DFT results

[DFT (r2SCAN)] CsIO4 [I41/amd]: mean electron mass = 0.69 electron masses
[DFT (PBEsol)] CdPb6Se7 [I4/mmm]: mean electron mass = 0.15 electron masses
[DFT (PBEsol)] Ag3K2RbSb2 [R-3m]: mean electron mass = 0.23 electron masses
[DFT (r2SCAN)] AlTe3Y [P21/m]: mean electron mass = 0.41 electron masses
[r²SCAN+D4] ordered Cd0.75Zn0.25Te [R3m]: mean electron mass = 0.10 electron masses
[rMGGAC] Li5PS [P4/mmm]: mean electron mass = 0.42 electron masses
[rVV10] Sc3H2FBr3I3 [Cm] (remark: doubtful): mean electron mass = 2.02 electron masses
[r²SCAN+rVV10] As4Cd3P4Zn [P1]: mean electron mass = 0.25 electron masses
[DFT (PBEsol)] Bi2Ca5O2 [P4/mmm]: mean electron mass = 0.17 electron masses
[rVV10] Ge3S4Se4Si [Imm2]: mean electron mass = 0.19 electron masses
[DFT (r2SCAN)] MgRhTiTl [F-43m]: mean electron mass = 1.25 electron masses
[r²SCAN+D4] GaAl4As5 [Imm2] (remark: doubtful): mean electron mass = 0.32 electron masses